Calculated properties

| Compound | Space group | Method | Remark | Magnetic moment [μB/atom] |
|---|---|---|---|---|
| K4Ag3NiTe4 | P-42m | r2SCAN meta-GGA | the magnetic order is undecided | 0.00 |
| Ag2 Co1 F3 O4 S1 | P1 | r2SCAN meta-GGA | - | 0.00 |
| Al4 Cr1 Ti2 Zn1 | P4/mmm | DFT (PBEsol) | - | 0.00 |
| Ag1 Cu1 N2 Te2 Th2 | P-4m2 | r2SCAN meta-GGA | - | 0.00 |
| N1 Zr1 | P6_3/mmc | r2SCAN meta-GGA | - | 0.00 |
| Ca1 N1 Nb1 O2 | Pmc2_1 | r2SCAN meta-GGA | - | 0.00 |
| BiCu3O4 | P1 | r2SCAN+rVV10 | - | 0.00 |
| Ge3 N4 Y2 | I4/mmm | r2SCAN meta-GGA | - | 0.00 |
| Cl1 Mn1 O7 Pb2 Si2 | P4bm | HSE06 hybrid DFT | - | 0.00 |
| Bi2 Cr1 S6 Sb1 | Pmn2_1 | r2SCAN+rVV10 | - | 0.30 |
| B4 Be1 Ca1 O8 | P2_1 | r2SCAN meta-GGA | - | 0.00 |
| As4 Fe2 Ni2 Pd1 | C2/m | r2SCAN+rVV10 | - | 0.00 |
| Ti4CrAl3 | P4/mmm | r2SCAN meta-GGA | - | 0.00 |
| Cs3 Ga4 Na1 Te6 | C2/m | r2SCANh | - | 0.00 |
| Al5 B3 C6 | Cm | r2SCAN meta-GGA | - | 0.00 |
| Mg4BeSi5F30 | P-1 | r2SCAN meta-GGA | - | 0.00 |
| SrZnAl2S5 | P212121 | r2SCAN meta-GGA | - | 0.00 |
| Ga2S3 | C2221 | r2SCAN+rVV10 | - | 0.00 |
| Fe1 Rh1 Sn1 Ti1 | F-43m | r2SCAN meta-GGA | - | 0.00 |
| Al1 Mo1 S5 Zr1 | R3m | r2SCAN+rVV10 | the magnetic order is undecided | 0.02 |
| ScIn3O6 | P1 | r2SCAN meta-GGA | - | 0.00 |
| Ag4 Bi2 Mg1 | R-3m | r2SCAN+rVV10 | - | 0.00 |
| Hf1 Mo1 O6 Zn1 | Pnc2 | r2SCAN meta-GGA | - | 0.00 |
| Ba4 F1 Fe1 Hf1 Mn1 O11 Ta1 | P4_2/mmc | r2SCAN meta-GGA | - | 0.00 |
| CuAl3O5 | Cm | r2SCAN meta-GGA | - | 0.00 |
| Bi1 Fe3 O6 | R-3 | r2SCAN+U+rVV10 | - | 0.00 |
| Ba2 C2 O6 | C2/m | r2SCAN meta-GGA | - | 0.00 |
| O4 Rh1 V1 | I4_1md | r2SCAN meta-GGA | - | 0.00 |
| Al1 Cu8 In3 Ti4 | Pm-3m | r2SCAN meta-GGA | - | 0.00 |
| Ba6 O1 S1 Si2 | R-3 | r2SCAN+rVV10 | - | 0.00 |
| Mg2 O6 Ru1 Tl1 | R3 | HSE06 hybrid DFT | - | 0.00 |
| Mn2 O6 Ti1 | Pmn2_1 | r2SCAN meta-GGA | - | 0.00 |